Co3CuN [Pm-3m], (100) surface
functional: r²SCAN
γ$_{surf}$: 2.0 J/m^2

CuMn$_{2}$S$_{3}$ [Ibam], (112) surface
functional: r²SCAN
γ$_{surf}$: 0.6 J/m^2

Mg$_{2}$SiO$_{4}$ (magnesium orthosilicate) [Pnma], (110) surface
functional: r²SCAN
γ$_{surf}$: 1.0 J/m^2

PBr$_{5}$ (phosphorus pentabromide) [P4/nmm], (102) surface
functional: r2SCAN+rVV10
remark: perhaps lowered by a distortion
γ$_{surf}$: 0.1 J/m^2

Cu5AuSnGe [Pmm2], (101) surface
functional: r²SCAN
γ$_{surf}$: 1.1 J/m^2

LiFe$_{4}$N$_{4}$ [I4/m], (110) surface
functional: r²SCAN
γ$_{surf}$: 1.1 J/m^2

MgZnSe2 [I-42d], (110) surface
functional: r²SCAN
γ$_{surf}$: 0.5 J/m^2

Mn4Rh2AlGe [I4mm], (116) surface
functional: r²SCAN
γ$_{surf}$: 1.5 J/m^2

GdBrF [P6$_{3}$mc], (10$\bar{1}$2) surface
functional: r2SCAN+rVV10
remark: perhaps lowered by a distortion
γ$_{surf}$: 0.4 J/m^2

Ni$_{4}$Pd [I4/mmm], (001) surface
functional: r2SCAN+rVV10
γ$_{surf}$: 2.4 J/m^2

Rb3OI [Pm-3m], (310) surface
functional: r²SCAN
γ$_{surf}$: 0.2 J/m^2

V$_{3}$Te$_{2}$ [I4/mmm], (001) surface
functional: r2SCAN+rVV10
γ$_{surf}$: 0.2 J/m^2

TeO$_{3}$ (tellurium trioxide) [R$\bar{3}$c], (02$\bar{2}$1) surface
functional: r²SCAN
γ$_{surf}$: 1.4 J/m^2

CaYMnZrO$_{6}$ [Cc], (100) surface
functional: r²SCAN
γ$_{surf}$: 1.1 J/m^2

CoSi [P21/c], (001) surface, no spin
functional: r²SCAN
γ$_{surf}$: 2.0 J/m^2

BaSrAlRuO6 [F-43m], (311) surface
functional: r²SCAN
remark: may be polar
γ$_{surf}$: 1.4 J/m^2

MgOs$_{2}$O$_{6}$ [R3], (01$\bar{1}$5) surface
functional: r²SCAN
remark: may be polar
γ$_{surf}$: 1.4 J/m^2

ordered Mg$_{0.125}$Hg$_{0.875}$Te [F$\bar{4}$3m], (210) surface
functional: r2SCAN+rVV10
γ$_{surf}$: 0.4 J/m^2

Tl$_{6}$Se$_{2}$S [P31m], (2$\bar{1}$$\bar{1}$2) surface
functional: r2SCAN+rVV10
γ$_{surf}$: 0.3 J/m^2

MoMnIr$_{6}$ [P$\bar{6}$m2], (20$\bar{2}$1) surface
functional: r2SCAN+rVV10
γ$_{surf}$: 3.3 J/m^2

SiI$_{4}$ (silicon tetraiodide) [I$\bar{4}$2m], (100) surface
functional: r²SCAN
γ$_{surf}$: 0.0 J/m^2

Sr$_{3}$Lu$_{2}$Fe$_{2}$Nb$_{2}$As$_{2}$N$_{6}$S [Immm], (001) surface
functional: r²SCAN
γ$_{surf}$: 0.5 J/m^2

Zr$_{2}$TaTc$_{2}$C$_{3}$ [I4/mmm], (001) surface
functional: r²SCAN
γ$_{surf}$: 2.0 J/m^2

ThFe$_{2}$Ge$_{2}$ [I4/mmm], (001) surface
functional: r²SCAN
γ$_{surf}$: 1.4 J/m^2